DFT results

Q: What does TASK give for NbW$_{2}$Mo(110) (F-43m, no. 216) (slab thickness = 6.7 Å)?
A: The density of electronic states g(E) within roughly 0.2 eV on either side of the Fermi level is 0.868 states/eV per atom.

Task: estimate the DFT-r2SCAN result for Pb$_{8}$S$_{5}$SeTe$_{2}$ (P2/m, no. 10).
Answer: lattice constant a 7.526 Å, lattice constant b 4.346 Å and c 14.39 Å